Computed values

RhIrMoTa (Pmmm)
functional: PET-OMat-S (machine-learned potential)
energy of formation: -0.42 eV per atom

BiInK2I6 (R3)
functional: hybrid DFT (HSE06)
calculated smallest direct gap: 1.882 eV

Co2Ni2GaSb (P-6m2)
functional: DFT (r2SCAN)
density of states within about 0.2 eV of the Fermi level: 0.882 states/eV per atom

Ca4Cs4AsPSb2 (Aem2), at 1.5 GPa
functional: BEEF-vdW
calculated smallest direct gap: 1.843 eV